Computed values

According to r2SCAN, α-Ta has a lattice constant a of 3.305 Å, a ρ_calc of 16.65 g/cm3, a mean nearest-neighbour distance of 2.862 Å, a minimum first-shell coordination distance d_min of Ta of 2.862 Å and a longest Ta–X distance (X = first-shell neighbor) of 2.862 Å. Measurements on it find a = 3.303 Å (cubic) and a density of 16600 kg/m³ (at STP).